Simulation summary

At the DFT-r2SCAN level, Ptᵢ (q = 0) in platinum silver telluride Pt₃Ag₃Te₈ (R3̄m) (28-atom cell, μ_i = μ_i(pure element)) shows an E_f of -0.23 eV.